DFT results

Crystal, Symmetry, Case, Method, Remark, Volume per atom [A^3/atom]
WMo2S5Te, No. 156, +1% isotropic strain within the (0001) plane, HSE06+D3(BJ), -, 18
Si2CN4, No. 41, -1.2% [100] uniaxial strain, r2SCAN+rVV10, -, 13
Pt5InAl4, No. 123, -, PBEsol, -, 15
Nb4Ni, No. 69, -, HSE06, -, 16
Ge4SnS3Se2, Imm2, -, HISS, doubtful: it relaxed to a cell whose proportions differ from the given one's by over 8%, 23
HfTiZr2N, No. 47, -, PET-MAD-S 1.6 (machine-learned potential), -, 17
SnSi3, No. 25, -, r2SCAN, -, 23
Sc2CoAl8, No. 123, -, LDA, -, 16
Ca3SeC3, No. 187, -1.5% [0001] uniaxial strain, HSE06, -, 19
TiAl2Si, No. 63, -, PET-MAD-S 1.6 (machine-learned potential), -, 15
Ta2NbW3, Cmmm, -, SOGGA11, -, 17
Rb2MoF4Br2, No. 139, -, r2SCAN, -, 24
DyIrSi3, No. 107, -2% [100] uniaxial strain, PET-OMat-S (machine-learned potential), -, 17
SrCaCu4Si4, No. 65, -, LDA, -, 16
Ga2NSb, No. 8, -, PET-OMAD-S (machine-learned potential), -, 19
PtCu2Sn2, P-6m2, -, MS0, -, 18